compound, symmetry, case, theory, result, experimental value
Mg4HgS3Se2, Imm2, -, PET-MAD-S 1.6 (machine-learned potential), min. optical phonon freq. at Γ (imag. as negative) 32.92 cm⁻¹, -
Sc4CdCu2Zn, R-3m, -, PBEsol, min. optical phonon freq. at Γ (imag. as negative) 72.02 cm⁻¹, -
CoPt3, P4/mmm, -, EAM (force field), min. optical phonon freq. at Γ (imag. as negative) 79.01 cm⁻¹, -
Ag2Pd5Mg, I4/mmm, -, PBEsol, min. optical phonon freq. at Γ (imag. as negative) 93.80 cm⁻¹, -
Al4Ag5Mg, P4/mmm, -, SevenNet-0 (machine-learned potential), min. optical phonon freq. at Γ (imag. as negative) 25.92 cm⁻¹, -
SiHBr3, P63, under an applied pressure of 4 GPa, rVV10, min. optical phonon freq. at Γ (imag. as negative) 58.75 cm⁻¹, -
C5H4N2O2, P21/m, under an applied pressure of 2 GPa, rVV10, min. optical phonon freq. at Γ (imag. as negative) 54.38 cm⁻¹, -
CsKIn2Pb2, P4mm, -, PET-MAD-S 1.6 (machine-learned potential), min. optical phonon freq. at Γ (imag. as negative) 30.98 cm⁻¹, -
CoIr2W, Ama2, -, SevenNet-0 (machine-learned potential), min. optical phonon freq. at Γ (imag. as negative) 58.42 cm⁻¹, -
TaMnNi6, P4/mmm, -, PBEsol, min. optical phonon freq. at Γ (imag. as negative) 134.5 cm⁻¹, -
KN3, R-3m, -, PBEsol, min. optical phonon freq. at Γ (imag. as negative) 128.4 cm⁻¹; ⟨ε_∞⟩ 2.232; orientationally averaged refractive index in the long-wavelength limit 1.494; double refraction (n_e − n_o) 0.384, "KN3 (I4/mcm): electronic permittivity = 2.3, size of the birefringence = 0.14 (at 589 nm, approximate value)"
LaIr2In2, I4/mmm, -, PBEsol, min. optical phonon freq. at Γ (imag. as negative) 31.01 cm⁻¹, -
Ir8Mn, I4/mmm, -, PET-OMat-S (machine-learned potential), min. optical phonon freq. at Γ (imag. as negative) 100.9 cm⁻¹, -
Pd7Cu, I4/mmm, -, SevenNet-l3i5 (machine-learned potential), min. optical phonon freq. at Γ (imag. as negative) 96.20 cm⁻¹, -
9R-BaGeO3, R-3m, -, rigid-ion Morse (force field), min. optical phonon freq. at Γ (imag. as negative) 86.43 cm⁻¹, -
Al6P4SbAs, C222, -, GFN1-xTB (tight binding), min. optical phonon freq. at Γ (imag. as negative) 57.01 cm⁻¹, -
Co5Ta4, I4/mmm, -, PET-OMat-S (machine-learned potential), min. optical phonon freq. at Γ (imag. as negative) 78.77 cm⁻¹, -
Pt4Au3Sn, I4/mmm, -, MACE-MPA-0 (machine-learned potential), min. optical phonon freq. at Γ (imag. as negative) 56.45 cm⁻¹, -
TaTl2KSe4, I-42m, -, PBEsol, min. optical phonon freq. at Γ (imag. as negative) 25.92 cm⁻¹, -
S2As2O9, P21/c, at 1.5 GPa, rVV10, min. optical phonon freq. at Γ (imag. as negative) 31.22 cm⁻¹, -
Bi3Pd3Ba2, Immm, -, PET-OMat-S (machine-learned potential), min. optical phonon freq. at Γ (imag. as negative) -35.87 cm⁻¹, -
gamma AlTi, -, -, r2SCAN, min. optical phonon freq. at Γ (imag. as negative) 278.9 cm⁻¹, -
V4PbC2As, P-6m2, -, HSE06, min. optical phonon freq. at Γ (imag. as negative) 64.30 cm⁻¹, -
SrAg2S2, P-3m1, -, PET-OMAD-S (machine-learned potential), min. optical phonon freq. at Γ (imag. as negative) 65.22 cm⁻¹, -
Ga3Pd4La2Si, P-4m2, -, SevenNet-0 (machine-learned potential), min. optical phonon freq. at Γ (imag. as negative) 21.26 cm⁻¹, -
HfMgSi2O7, C2, -, SevenNet-0 (machine-learned potential), min. optical phonon freq. at Γ (imag. as negative) 78.64 cm⁻¹, -
Pd3AuY2, P4mm, -, HSE12, min. optical phonon freq. at Γ (imag. as negative) 54.25 cm⁻¹, -
LuCsTe2, P63/mmc, -, MACE-MPA-0 (machine-learned potential), min. optical phonon freq. at Γ (imag. as negative) 20.78 cm⁻¹, -
GaCrInF6, C2, -, HISS, min. optical phonon freq. at Γ (imag. as negative) 50.74 cm⁻¹, -
Al4NiTi, F222, -, PBEsol, min. optical phonon freq. at Γ (imag. as negative) -32.70 cm⁻¹, -
La4PTe3, Cmmm, -, PET-MAD-S 1.6 (machine-learned potential), min. optical phonon freq. at Γ (imag. as negative) 56.88 cm⁻¹, -
AmOBr, -, sheet, r2SCAN, min. optical phonon freq. at Γ (imag. as negative) 63.53 cm⁻¹, -